Crystal & Symmetry & Method & Electron band mass [m_e] \\
\hline
Ga2Al2P3As & Pm, monoclinic & PBE+D3(BJ) & 0.36 \\